{"formula": "tetragonal ThCl4", "sg": "No. 88", "xc": "DFT (r2SCAN)", "net magnetic moment [μB per atom]": 0.0}
{"formula": "orthorhombic Y2NiGa", "sg": "No. 38", "xc": "DFT (r2SCAN)", "net magnetic moment [μB per atom]": 0.0}
{"formula": "orthorhombic ErCoGe2", "sg": "No. 63", "xc": "DFT (r2SCAN)", "remark": "4f moments left out", "net magnetic moment [μB per atom]": 0.0}
{"formula": "orthorhombic Ac2Ru2Al", "sg": "No. 64", "xc": "DFT (r2SCAN)", "net magnetic moment [μB per atom]": 0.0}
{"formula": "tetragonal Ca5Pd2Pb", "sg": "No. 140", "xc": "DFT (r2SCAN)", "net magnetic moment [μB per atom]": 0.0}
{"formula": "Na2Ba2UO2S4", "sg": "P-1", "xc": "DFT (r2SCAN)", "net magnetic moment [μB per atom]": 0.0}
{"formula": "TiAsTe", "sg": "Immm", "xc": "DFT (r2SCAN)", "net magnetic moment [μB per atom]": 0.0}
{"formula": "beta-AgAlO2", "xc": "DFT (r2SCAN)", "net magnetic moment [μB per atom]": 0.0}
{"formula": "KCu2NbS4", "sg": "Ama2", "xc": "DFT (r2SCAN)", "net magnetic moment [μB per atom]": 0.0}
{"formula": "NaMgH3", "sg": "R-3c", "xc": "DFT (r2SCAN)", "net magnetic moment [μB per atom]": 0.0}
{"formula": "orthorhombic IrBe", "sg": "No. 63", "xc": "DFT-PBE", "net magnetic moment [μB per atom]": 0.0}
{"formula": "monoclinic K3ScBr6", "sg": "No. 14", "xc": "hybrid DFT (HSE06)", "net magnetic moment [μB per atom]": 0.0}
{"formula": "monoclinic Ga2AlAsSe3", "sg": "No. 8", "xc": "r²SCAN+rVV10", "net magnetic moment [μB per atom]": 0.0}
{"formula": "orthorhombic LiPbBr3", "sg": "No. 63", "xc": "DFT (r2SCAN)", "net magnetic moment [μB per atom]": 0.0}
{"formula": "rhombohedral LiPbF3", "sg": "No. 160", "xc": "DFT (r2SCAN)", "net magnetic moment [μB per atom]": 0.0}
{"formula": "tetragonal AcPt2Si2", "sg": "No. 129", "xc": "DFT (r2SCAN)", "net magnetic moment [μB per atom]": 0.0}